Calculated properties

According to HSE06 + SOC, electrons as charge carriers in monoclinic Bi2 O7 Si2 (C2/m) has a Seebeck coefficient α for a doping density of 1e+18/cm³ at 900 K of -616 μV/K, a Seebeck coefficient α for a doping density of 1e+19/cm³ at 900 K of -418 μV/K, a Seebeck coefficient α for a doping density of 1e+20/cm³ at 900 K of -227 μV/K and a Seebeck coefficient α for a doping density of 1e+21/cm³ at 900 K of -79 μV/K.